DFT results

crystal	space group	method	result
GdSi	Pnma, no. 62	r²SCAN	maximum integrated spin magnetization within an atomic sphere 7.18 Bohr magnetons; ΔE (lowest non-altermagnetic order minus lowest altermagnetic order) -35 meV per magnetic atom
Pt2AgIn4	R-3m	r²SCAN	Bader partial charge averaged over Pt sites -1.22 e; Bader partial charge averaged over Ag sites -0.18 e; Bader partial charge averaged over In sites 0.66 e